Simulation summary

compound; space group; functional; result
CsScBr₄; C2/c; r2SCAN+rVV10; "electron mass 7° off the c-axis 4.0 m0; electron effective mass at 7° from the normal to the bc plane 13 m0; conduction-band effective mass along b 26 m0"
KPuSn₂Cl₈; P-1; r2SCAN+rVV10; electron effective mass along [1−10] 4.0 m0
ZnCoTeO₆; P-31c; r2SCAN+U; "effective mass of conduction electrons within the a–b plane 4.6 m0; electron effective mass along c 33 m0"
Ba₃ZnU₂O₉; P-3m1; r2SCAN+U; "effective mass of conduction electrons within the a–b plane 3.9 m0; electron effective mass along c 11 m0"
SrSn3O4; P-62c; r2SCAN; "effective mass of conduction electrons within the a–b plane 2.5 m0; electron effective mass along c 0.25 m0"
AgGa2VO6; C2/c; r2SCAN; "conduction-band effective mass along b 1.7 m0; electron mass 4° off the c-axis 2.8 m0; electron effective mass at 4° from the normal to the bc plane 12 m0"
CaNiNpO₆; C2/c; r2SCAN+U; "conduction-band effective mass along b 27 m0; electron effective mass at 3° from the normal to the bc plane 47 m0"
C16H12BrNO3; P-1; r2SCAN+rVV10; "electron effective mass at 9° from [110] 5.7 m0; electron effective mass at 14° from [1−10] 12 m0"
C₈H₅F; P2₁/c; r2SCAN+rVV10; "electron effective mass at 20° from [10−1] 2.3 m0; conduction-band effective mass along b 4.7 m0; electron effective mass at 13° from [101] 8.1 m0"
Ba2(ClO2)4·7H2O; C2/c; r2SCAN+rVV10; "electron effective mass along c 2.9 m0; electron effective mass perpendicular to the bc plane 24 m0; conduction-band effective mass along b 42 m0"
C₈H₂₄AsInSi₂; P-1; r2SCAN+rVV10; "electron effective mass at 20° from [1−10] 0.51 m0; electron effective mass at 17° from [101] 0.53 m0; electron effective mass at 10° from [01−1] 0.62 m0"
NpCl₅; I4/m; r2SCAN+rVV10; effective mass of conduction electrons within the a–b plane 24 m0
Ba₂MnBr₆; P2₁/c; r2SCAN+U+rVV10; "conduction-band effective mass along b 1.5 m0; effective mass of electrons at an angle of 3° to the crystallographic a axis 3.1 m0; electron effective mass at 3° from the normal to the ab plane 5.9 m0"
Ba₆Co₂₅S₂₇; P-1; r2SCAN; "electron effective mass at 14° from [11−1] 5.2 m0; electron effective mass at 4° from [1−10] 9.2 m0; electron effective mass at 6° from [111] 10 m0"
TbTmCu2O2Se2; P4mm; r2SCAN; "effective mass of conduction electrons within the a–b plane 0.23 m0; electron effective mass along c 0.39 m0"
hexagonal PuH₃; P6₃/mmc; r2SCAN; "effective mass of conduction electrons within the a–b plane 0.34 m0; electron effective mass along c 0.76 m0"
Na3MoBr7; Cm; r2SCAN+U+rVV10; "conduction-band effective mass along b 6.1 m0; electron effective mass along the a axis 9.0 m0"
LiCdAsS4; I-4; r2SCAN+rVV10; "effective mass of conduction electrons within the a–b plane 1.5 m0; electron effective mass along c 1.0 m0"
K₂CdZn₂S₄; C2/m; r2SCAN; "conduction-band effective mass along b 0.27 m0; electron effective mass at 4° from [10−1] 0.28 m0; electron effective mass at 26° from the normal to the ab plane 0.31 m0"
CeAgPa₂O₈; F222; r2SCAN; "electron effective mass along the a axis 4.8 m0; conduction-band effective mass along b 9.0 m0; electron effective mass along c 12 m0"
CuZnPdO₄; Imma; r2SCAN; "electron effective mass along c 0.36 m0; electron effective mass along the a axis 0.43 m0; conduction-band effective mass along b 0.68 m0"
TlAgICl; P3m1; r2SCAN+rVV10; "effective mass of conduction electrons within the a–b plane 0.26 m0; electron effective mass along c 1.0 m0"
Rb₂NpO₂Cl₄; C2/m; r2SCAN+rVV10; conduction-band effective mass along b 2.4 m0
TaMoO₅; C2/c; r2SCAN+U; "electron effective mass perpendicular to the bc plane 0.33 m0; conduction-band effective mass along b 0.98 m0; electron effective mass along c 2.4 m0"